First-principles data

Crystal, Space group, System, Theory, Result
3C-SiC, -, "substitutional W impurity at the Si site (W_Si), 3C polytype, charge 0, spin 1, about Td symmetry, nucleus: C with 4 Si at 1.88 to 1.89 Å, 4.78 Å from the atom with the most spin, mean of 12 alike", HSE06 hybrid DFT, "¹³C Fermi contact term a 2.61 MHz; dipolar part of the ¹³C hyperfine interaction, (A∥ − A_iso)/2 0.27 MHz; Voronoi atomic spin population ρ 0.004 electrons; local s-channel spin population (PAW-sphere projection) 0.001 electrons; p-orbital spin population in the atom's PAW sphere 0.001 electrons"
C, Fd-3m, "N on C's site next to O on C's site, charge 0, spin 1/2, about Cs symmetry, nucleus: C with 4 C at 1.47 to 1.55 Å, 1.47 Å from the atom with the most spin, mean of 2 alike", PBEsol on HSE06 geometries, "¹³C Fermi contact term a -21.2 MHz; dipolar part of the ¹³C hyperfine interaction, (A∥ − A_iso)/2 1.20 MHz; Voronoi atomic spin population ρ 0.005 electrons"